DFT results

C on O's site next to a vacancy of O in α-Al2O3 (space group R-3c) (charge -1, spin 1/2, about C1 symmetry, nucleus: Al with 5 O at 1.89 to 2.08 Å and 1 C at 1.91 Å, 5.68 Å from the atom with the most spin) was studied in hybrid DFT (HSE06) (remark: the isotropic part lacks core polarization), where its aluminum-27 A-tensor principal value closest to zero equals 104 MHz, its intermediate-magnitude principal component of A(²⁷Al) equals 104 MHz and its largest-magnitude principal component of A(²⁷Al) equals 121 MHz.

Within hybrid DFT (HSE06), an aluminum–nitrogen divacancy (V_Al–V_N) in wurtzite AlN (space group P63mc, hexagonal) (charge +3, spin 3/2, about Cs symmetry, nucleus: Al with 4 N at 1.87 to 1.90 Å, 1.9 Å from the atom with the most spin, mean of 2 alike) (remark: a state with opposed spins is lower; the ground state is unsure; the isotropic part lacks core polarization) is found to have an aluminum-27 A-tensor principal value closest to zero of -7.76 MHz, an intermediate-magnitude principal component of A(²⁷Al) of -9.18 MHz and a largest-magnitude principal component of A(²⁷Al) of -9.45 MHz.